Compound  Symmetry  Theory  Calculated excess of the least direct gap over the band gap by DD-RSH-CAM [eV]
cubic Rb2CuInCl6  Fm-3m  DD-RSH-CAM with spin-orbit coupling  0.00